Within PBEsol on HSE06 geometries, Feᵢ in α-aluminum oxide in R3̄c, No. 167 (charge 0, spin 1, about S6 symmetry, nucleus: Al with 6 O at 1.85 to 1.98 Å, 2.79 Å from the atom with the most spin, mean of 6 alike) is found to have a quadrupole coupling constant CQ(²⁷Al) of 1.75 MHz and an integrated spin magnetization in the atom's Voronoi volume of -0.003 electrons.
Within PBEsol on HSE06 geometries, As_Al in wurtzite aluminum nitride (charge +1, spin 1/2, about Cs symmetry, nucleus: Al with 4 N at 1.87 to 1.91 Å, 1.91 Å from the atom with the most spin) (remark: this charge is never the stable one) is found to have a quadrupole coupling constant CQ(²⁷Al) of 4.30 MHz and an integrated spin magnetization in the atom's Voronoi volume of 0.006 electrons.